Q: What does an optimally tuned hybrid (PBE-based) give for InGeTe3 [R-3]?
A: The tuned short-range Hartree–Fock exchange fraction is 23.3 % and the spread of the Wannier function used for tuning is 6.44 Å².

Task: estimate the an optimally tuned hybrid (PBE-based) result for AsTeS2 [P1].
Answer: tuned short-range Hartree–Fock exchange fraction 30.4 % and spread of the Wannier function used for tuning 2.90 Å²